Computed values

compound & space group & system & functional & ionization potential (IP) [eV] \\
\hline
trigonal GaAl$_3$N$_3$As & P3m1, No. 156 & (11$\bar{2}$0) slab, t$_{film}$ = 6.5 Å & DFT-PBEsol & 4.6 \\
CuBi3O6 & P2/m & (110) surface, 9.5 Å film & vdW-DF3-opt2 & 5.5 \\
trigonal InAl$_2$PSb$_2$ & P3m1, No. 156 & (11$\bar{2}$0) slab, t$_{film}$ = 4.3 Å & DFT-PBEsol & 5.3 \\
InSbTe3 & Pnma & sheet, 3 layers & BEEF-vdW & 5.1 \\